Computed values

When Kurrol's salt (NaPO3) [P21/c, monoclinic] is calculated with r²SCAN, the E above hull is 7 meV atom⁻¹, the E_coh per atom is 5.00 eV/atom and the mass per unit volume is 2.64 g/cm³. In the lab, it shows a density of 2.5 g/cm³ (Kurrol's salt, monoclinic, single crystal, pycnometry or flotation). When Ba2RhCu [R3m] is calculated with r2SCAN+rVV10, the CIE L* is 72, the CIELAB a* is -2, the CIE 1976 b* coordinate is -1 and the CIELAB chroma is 3. When B3 MgSe is calculated with r2SCAN+rVV10 shifted to the HSE06 gap, the threshold energy for direct absorption of 10 per micrometer is 4.74 eV, the α_dir(589 nm) is 0.00 per μm and the theoretical maximum power conversion efficiency of a 0.5 μm thick solar cell from direct absorption is 0.6 %. When Nb2Ir2Au [P4/mbm, tetragonal] is calculated with r²SCAN, the DOS at the Fermi level (SOC included) is 0.61 per eV per atom. We ran r2SCAN+rVV10 on RbKFe2Se4 [C2] and found that its EFG Vzz (Rb) is 1.75 ×10²¹ V/m², its η of the EFG at Rb is 0.14, its modulus of the rubidium nuclear quadrupole coupling e²Qq/h is 5.64 MHz, its highest Rb NQR frequency is 2.83 MHz, its EFG Vzz (K) is 0.59 ×10²¹ V/m² and its η of the EFG at K is 0.43. We ran r²SCAN on Ga4Al2Sn [P-1] and found that its EFG Vzz (Al) is -1.49 ×10²¹ V/m², its η of the EFG at Al is 0.26, its modulus of the aluminum nuclear quadrupole coupling e²Qq/h is 5.27 MHz, its highest Al NQR frequency is 1.56 MHz, its EFG Vzz (Sn) is 10.2 ×10²¹ V/m² and its η of the EFG at Sn is 0.54. When IrPtSn2 [P-3m1, trigonal] is calculated with r²SCAN, the interband part of Im ε(ω) at a photon energy of 3 eV is 9.0 and the interband part of Im ε(ω) at a photon energy of 5 eV is 11. We ran r²SCAN on Nb5Rh6Ga [Immm, orthorhombic] and found that its mean ε2 over 800–2500 nm (interband only, no Drude term) is 58. When Ba2Pt3Ga [Pmm2, orthorhombic] is calculated with r²SCAN, the Ba 5d projected DOS at the Fermi level (states/eV per Ba atom) is 0.32, the Pt 5d projected DOS at the Fermi level (states/eV per Pt atom) is 0.39, the Ga 4s projected DOS at the Fermi level (states/eV per Ga atom) is 0.079 and the Ga 4p projected DOS at the Fermi level (states/eV per Ga atom) is 0.54. When AgCuF5 [P-1, triclinic] is calculated with r2SCAN shifted to the HSE06 gap, the calculated absorption threshold measured from the band-gap energy is 0.10 eV, the threshold energy for direct absorption of 10 per micrometer is 2.24 eV, the α_dir(589 nm) is 0.00 per μm and the theoretical maximum power conversion efficiency of a 0.5 μm thick solar cell from direct absorption is 18.3 %. We ran r²SCAN on CaCuZn [Imm2, orthorhombic] and found that its interband part of Im ε(ω) at a photon energy of 0.5 eV is 65, its interband part of Im ε(ω) at a photon energy of 0.75 eV is 48, its interband part of Im ε(ω) at a photon energy of 1 eV is 30, its interband part of Im ε(ω) at a photon energy of 1.25 eV is 24, its interband part of Im ε(ω) at a photon energy of 1.5 eV is 21 and its interband part of Im ε(ω) at a photon energy of 2 eV is 15. When Remeika phase Nd3Ir4Sn13 [Pm-3n, cubic] is calculated with r²SCAN, the first-neighbor distance r(Ir–Sn) is 2.68 Å, the dNN(Sn–Sn) is 2.97 Å and the first-neighbor distance r(Nd–Sn) is 3.43 Å.